Simulation summary

According to DFT (r2SCAN), Al3BIn5N12Sc3 (space group P31m) has an effective mass of electrons of 0.20 m_0. At the DFT (LDA) level, ordered Na2Mg0.5Cd0.5Cl4 (space group P2/m) shows an effective mass of electrons of 0.44 m_0. According to DFT (PBE), ordered W0.5Mo0.5O2 (space group Cm) (remark: doubtful) has an effective mass of electrons of 0.63 m_0. At the DFT (PBEsol) level, the strontium cadmium fluoride SrCdF4 (space group R-3m) shows an effective mass of electrons of 0.53 m_0. At the r2SCAN+D3(BJ) level, Sc2InAl2N5 (space group Cm) shows an effective mass of electrons of 0.57 m_0. At the r2SCAN+D3(BJ) level, a 2D form of ordered InSe0.5S0.5 (space group R3m) (layer count 2) shows an effective mass of electrons of 0.21 m_0. According to DFT (LDA), In3AlAsP2Sb (space group Ima2) (remark: doubtful: the gap is so narrow that the bands may be inverted) has an effective mass of electrons of 0.04 m_0. At the AM05 level, GeSb2Se4 (space group R3m) (remark: doubtful: the gap is so narrow that the bands may be inverted) shows an effective mass of electrons of 0.17 m_0. According to DFT (r2SCAN), ordered AlSb0.25P0.75 (space group P-43m) has an effective mass of electrons of 0.25 m_0. According to DFT (LDA), Bi4SeS3Cl4 (space group Pm) has an effective mass of electrons of 0.44 m_0. At the DFT (PBE) level, CdMgO6SnTi (space group R3) shows an effective mass of electrons of 0.47 m_0. According to DFT (LDA), 2H-lead diiodide has an effective mass of electrons of 0.29 m_0. According to DFT (PBEsol), ordered Hg0.25Mg0.25Zn0.5S0.5Se0.5 (space group Ima2) has an effective mass of electrons of 0.11 m_0. At the rev-vdW-DF2 level, BiSbSnTe4 (space group R3m) (remark: doubtful: the gap is so narrow that the bands may be inverted) shows an effective mass of electrons of 0.10 m_0. According to TPSS, a 2D form of Hf2S2Se4Zr (space group Cm) (layer count 2) (remark: doubtful) has an effective mass of electrons of 0.41 m_0. At the revPBE level, the sodium silver cobalt oxide NaAgCo2O4 (space group P-1) (remark: doubtful) shows an effective mass of electrons of 0.74 m_0.